Calculated properties

| Compound | System | Theory | Remark | Binding energy Eb of the oxygen 1s level with respect to the vacuum level of the surface without adsorbates (calibrated to one measured line) [eV] | ΔEB(O 1s) relative to the substrate line [eV] | Final-state term of ΔEB(O 1s) relative to the substrate peak [eV] |
|---|---|---|---|---|---|---|
| α-cristobalite SiO₂(101) surface with 4.9 single silanol groups per nm² | surface O atom (bonded to Si, and to Sb of the adsorbate; 0.4 Å below the adsorbate-free surface's top heavy atom) beside the adsorbed product of the step O-H* + SbI3 → O-SbI2* + HI, θ = 0.61 nm⁻² | r²SCAN ΔSCF on r²SCAN+rVV10 geometries | its lab check passed, but had no case like this; the product may have lower forms; less sure, as electrons probably drifted into a level that the hole pulls down | 536.97 | -1.00 | -0.84 |